DFT results

1. Ru (elemental ruthenium) [R3̄m, No. 166], neutral vacancy (V_Ru) (site 2 of 2), 36-atom simulation cell: r2SCAN meta-GGA average outward displacement of the defect's nearest neighbors -0.006 angstrom, max. displacement of host atoms 0.053 angstrom
2. YZr₅Zn₆ [Immm, No. 71], neutral Zr vacancy (V_Zr) (site 1 of 3), 24-atom simulation cell: r2SCAN meta-GGA average outward displacement of the defect's nearest neighbors -0.175 angstrom, max. displacement of host atoms 0.221 angstrom
3. MnWN₂ [P6₃/mmc, No. 194], neutral W vacancy (V_W), 32-atom simulation cell: GGA-PBEsol average outward displacement of the defect's nearest neighbors 0.058 angstrom, max. displacement of host atoms 0.278 angstrom
4. InGa3Al3Sb7 [P1], neutral Sb vacancy (site 4 of 7), 28-atom cell: r2SCAN meta-GGA average outward displacement of the defect's nearest neighbors -0.377 angstrom, max. displacement of host atoms 1.044 angstrom
5. W4MoGe5Si5 [Cm], neutral Si vacancy (site 3 of 5), 30-atom cell: r2SCAN meta-GGA average outward displacement of the defect's nearest neighbors -0.024 angstrom, max. displacement of host atoms 0.223 angstrom
6. YCu₄P₂ [P4₂/mnm, No. 136], neutral Y vacancy (V_Y), 28-atom simulation cell: r2SCAN meta-GGA average outward displacement of the defect's nearest neighbors -0.015 angstrom, max. displacement of host atoms 0.046 angstrom
7. InGa₆As₇ [R3m, No. 160], neutral Ga vacancy (V_Ga) (site 4 of 6), 42-atom simulation cell: r2SCAN meta-GGA average outward displacement of the defect's nearest neighbors -0.157 angstrom, max. displacement of host atoms 0.215 angstrom
8. ordered MoGe₀.₇₅Si₁.₂₅ [P4mm, No. 99], neutral Si vacancy (V_Si) (site 2 of 5), 48-atom simulation cell: r2SCAN meta-GGA average outward displacement of the defect's nearest neighbors -0.019 angstrom, max. displacement of host atoms 0.164 angstrom
9. HfZrTiTe₆ [P3m1, No. 156], neutral Te vacancy (V_Te) (site 1 of 6), 36-atom simulation cell: r²SCAN+D3(BJ) average outward displacement of the defect's nearest neighbors 0.027 angstrom, max. displacement of host atoms 0.035 angstrom
10. Ca₃NbN₃ [Cmcm, No. 63], neutral Ca vacancy (V_Ca) (4-fold site), 28-atom simulation cell: r2SCAN meta-GGA average outward displacement of the defect's nearest neighbors 0.201 angstrom, max. displacement of host atoms 0.352 angstrom
11. Y₆RuGa₂ [P31m, No. 157], neutral Y vacancy (V_Y) (12-fold site), 27-atom simulation cell: r2SCAN meta-GGA average outward displacement of the defect's nearest neighbors -0.051 angstrom, max. displacement of host atoms 0.749 angstrom
12. HfCrCo [Amm2], neutral Cr vacancy (next to 2 Co, 4 Cr and 6 Hf), 36-atom cell: r2SCAN meta-GGA average outward displacement of the defect's nearest neighbors 0.001 angstrom, max. displacement of host atoms 0.233 angstrom
13. Hf₂Zr₂TaSe₁₀ [P3̄m1, No. 164], neutral antisite Ta on the Zr sublattice (Ta_Zr), 45-atom simulation cell: r²SCAN+D3(BJ) average outward displacement of the defect's nearest neighbors -0.066 angstrom, max. displacement of host atoms 0.072 angstrom
14. La₄N₂O₃ [C2/m, No. 12], neutral La vacancy (V_La) (6-fold site), 45-atom simulation cell: r2SCAN meta-GGA average outward displacement of the defect's nearest neighbors 0.317 angstrom, max. displacement of host atoms 0.384 angstrom
15. Cs₂MoBr₆ [Fm3̄m, No. 225], neutral Br vacancy (V_Br), 36-atom simulation cell: r2SCAN meta-GGA average outward displacement of the defect's nearest neighbors 0.278 angstrom, max. displacement of host atoms 0.278 angstrom
16. ScCoPdAl [F4̄3m, No. 216], neutral antisite Co on the Al sublattice (Co_Al), 32-atom simulation cell: r2SCAN meta-GGA average outward displacement of the defect's nearest neighbors 0.010 angstrom, max. displacement of host atoms 0.033 angstrom
17. Tl₂SnTe₅ [Fmmm, No. 69], neutral antisite Te on the Tl sublattice (Te_Tl) (next to 12 Te and 2 Tl), 32-atom simulation cell: r2SCAN meta-GGA average outward displacement of the defect's nearest neighbors -0.066 angstrom, max. displacement of host atoms 1.131 angstrom
18. MgPb₃S₄ [R3̄m, No. 166], neutral S vacancy (V_S) (next to 6 Pb), 32-atom simulation cell: r2SCAN meta-GGA average outward displacement of the defect's nearest neighbors -0.089 angstrom, max. displacement of host atoms 0.095 angstrom
19. Ca₂Zn₇Ga [P4̄m2, No. 115], neutral Ca vacancy (V_Ca), 30-atom simulation cell: r2SCAN meta-GGA average outward displacement of the defect's nearest neighbors -0.010 angstrom, max. displacement of host atoms 0.131 angstrom
20. MnNi2Zn [Fm-3m], neutral Ni vacancy, 32-atom cell: r2SCAN meta-GGA average outward displacement of the defect's nearest neighbors -0.082 angstrom, max. displacement of host atoms 0.101 angstrom
21. CrPt₄ [C2/m, No. 12], neutral Pt vacancy (V_Pt) (site 2 of 2), 30-atom simulation cell: GGA-PBEsol average outward displacement of the defect's nearest neighbors -0.052 angstrom, max. displacement of host atoms 0.098 angstrom
22. AlBrI2 [Cm], neutral I-on-Br antisite, 36-atom cell: HSE06+D3 average outward displacement of the defect's nearest neighbors 0.034 angstrom, max. displacement of host atoms 0.059 angstrom
23. CdZnTe2 [P-4m2], neutral Cd-on-Te antisite (next to 4 Cd), 32-atom cell: r2SCAN meta-GGA average outward displacement of the defect's nearest neighbors 0.000 angstrom, max. displacement of host atoms 0.094 angstrom
24. MgPtAu₆ [C2/m, No. 12], neutral antisite Au on the Pt sublattice (Au_Pt), 32-atom simulation cell: r2SCAN meta-GGA average outward displacement of the defect's nearest neighbors 0.028 angstrom, max. displacement of host atoms 0.059 angstrom